PdTe(10-10)/CdCl2(0001) | r2SCAN+rVV10 | shortest distance across the interface 3.63 Å | interface dipole 0.0970 eV
Au(110)/YScO3(001) | r2SCAN+rVV10 | shortest distance across the interface 2.17 Å | interface dipole 0.381 eV
Fm-3m BaO(100) on P-43m Cu3NbS4(100) | r2SCAN+rVV10 | shortest distance across the interface 1.83 Å
Ti(10-10)/Cs2O(0001) | r2SCAN+rVV10 | shortest distance across the interface 3.57 Å | interface dipole 2.30 eV
LiF(100)/cubic C(100) | r2SCAN+rVV10 | shortest distance across the interface 2.42 Å
Fm-3m Pt(110) on P4mm BaTiO3(100), fit 3 | r2SCAN+rVV10 | shortest distance across the interface 2.08 Å | interface dipole 0.750 eV
PrPt2(111)/BaMg2Sb2(10-11), lattice match 2 | r2SCAN+rVV10 | shortest distance across the interface 2.61 Å | interface dipole 0.641 eV
P63/mmc Lu(0001) on 4H SiC(0001)A | r2SCAN+rVV10 | shortest distance across the interface 2.26 Å | interface dipole -0.185 eV
Sb(0001)/ZnF2(100) | r2SCAN+rVV10 | shortest distance across the interface 2.90 Å | interface dipole -0.658 eV
fcc Co(110)/Pb3O4(100) | r2SCAN+rVV10 | shortest distance across the interface 1.87 Å | interface dipole -0.0412 eV
Fm-3m TiC(100) on Fm-3m MgO(100), fit 2 | r2SCAN+rVV10 | shortest distance across the interface 2.60 Å | interface dipole 0.669 eV
I4/mmm In(101) on P-3m1 SrMg2As2(0001) | r2SCAN+rVV10 | shortest distance across the interface 2.95 Å | interface dipole 0.729 eV
P63mc ZnO(11-20) on Cmc21 Bi2SiO5(100) | r2SCAN+rVV10 | shortest distance across the interface 1.95 Å
Cr3C(011)/AlN(11-20), lattice match 2 | r2SCAN+rVV10 | shortest distance across the interface 1.90 Å | interface dipole 0.892 eV
Pd3B(010)/AgYTe2(100) | r2SCAN+rVV10 | shortest distance across the interface 2.67 Å | interface dipole -0.784 eV
CuSe2(101)/LaSF(001) | r2SCAN+rVV10 | shortest distance across the interface 2.26 Å | interface dipole 0.518 eV
TbHg(100)/BaO(100) | r2SCAN+rVV10 | shortest distance across the interface 2.14 Å | interface dipole 2.53 eV
P21/m Pt6Si5(001) on Fm-3m Ar(111) | r2SCAN+rVV10 | shortest distance across the interface 3.85 Å | interface dipole 0.356 eV
TaO2(100)/Ge(100), lattice match 2 | r2SCAN+rVV10 | shortest distance across the interface 1.91 Å | interface dipole 0.432 eV
ZrS(001)/MgO(100) | r2SCAN+rVV10 | shortest distance across the interface 2.87 Å | interface dipole 0.337 eV
TaAs2(20-1)/K2Te(110) | r2SCAN+rVV10 | shortest distance across the interface 2.72 Å | interface dipole 2.31 eV
RhSi(110)/ZnF2(110), lattice match 2 | r2SCAN+rVV10 | shortest distance across the interface 1.76 Å | interface dipole -0.587 eV
Ti(0001)/ZnSe(111)B, lattice match 4 | r2SCAN+rVV10 | shortest distance across the interface 2.52 Å | interface dipole -0.748 eV
Pnma PdSi(011) on F-43m ZnS(100) | r2SCAN+rVV10 | shortest distance across the interface 2.30 Å | interface dipole 0.743 eV
Mo2B(001)/Ge(100) | r2SCAN+rVV10 | shortest distance across the interface 2.64 Å | interface dipole 0.363 eV
P63/mmc Os(0001) on R-3c Al2O3(0001) | r2SCAN+rVV10 | shortest distance across the interface 2.46 Å | interface dipole 2.49 eV
HfC(100)/ZnO(10-10) | r2SCAN+rVV10 | shortest distance across the interface 2.18 Å | interface dipole -0.449 eV
ScS(100)/CoGe2(110) | r2SCAN+rVV10 | shortest distance across the interface 2.19 Å | ΔΦ (film relative to the substrate) -1.82 eV
NbSi2(10-10)/CdSnP2(110) | r2SCAN+rVV10 | shortest distance across the interface 2.27 Å | interface dipole -1.14 eV
YSi(010)/MoSe2(0001) | r2SCAN+rVV10 | shortest distance across the interface 2.93 Å | interface dipole -1.94 eV
TiW(110) [bcc (110)]/ZnSe(110) | r2SCAN+rVV10 | shortest distance across the interface 2.55 Å | interface dipole 0.416 eV
Ir(111)/BeS(111)A, lattice match 3 | r2SCAN+rVV10 | shortest distance across the interface 2.20 Å